Computed values

According to PBEsol on HSE06 bands + SOC, trigonal MgBeSe2 (space group P3m1) has a spherically averaged electron mobility μn (300 K) of 354.6 cm²/(V s), a μe in the basal plane at 300 K of 331.3 cm²/(V s), an electron mobility along the c axis at 300 K of 401.3 cm²/(V s), a direction-averaged hole drift mobility at 300 K of 43.95 cm²/(V s), a hole drift mobility μp (⊥ c, T = 300 K) of 58.92 cm²/(V s) and a μh,c (300 K) of 14.03 cm²/(V s).

At the PBEsol on HSE06 bands + SOC level, rhombohedral NaInSe2 (space group R-3m) ((0001) biaxial strain, ε = +1.2%) shows a spherically averaged electron mobility μn (300 K) of 75.05 cm²/(V s), a mean electron mobility in the plane of strain at 300 K of 83.05 cm²/(V s) and a μe at 300 K (⊥ strained plane) of 59.05 cm²/(V s).

According to PBEsol on HSE06 bands + SOC, zinc-blende CdS (space group F-43m) (+2% biaxial strain in the (111) plane) has a spherically averaged electron mobility μn (300 K) of 376.2 cm²/(V s), a mean electron mobility in the plane of strain at 300 K of 387.4 cm²/(V s), a μe at 300 K (⊥ strained plane) of 353.8 cm²/(V s), a direction-averaged hole drift mobility at 300 K of 39.34 cm²/(V s), a mean mobility of holes parallel to the strained plane at 300 K of 20.21 cm²/(V s) and a μh (300 K, perpendicular to the strained plane) of 77.61 cm²/(V s). In experiments on unstrained CdS (P63mc), the hole mobility is 0.005 m²/(V s), or 50 cm²/(V s) (300 K, pure). In experiments on unstrained CdS (sphalerite, F-43m), the electron mobility is 20 cm²/(V s).

According to PBEsol on HSE06 bands + SOC, zinc-blende ZnS (space group F-43m) has a spherically averaged electron mobility μn (300 K) of 455.9 cm²/(V s) and a direction-averaged hole drift mobility at 300 K of 47.63 cm²/(V s). When ZnS (F-43m) is measured, the electron mobility is 180 cm²/(V s) (sphalerite, 298 K) and the hole mobility is 0.001 m²/(V s) (cubic, 298 K).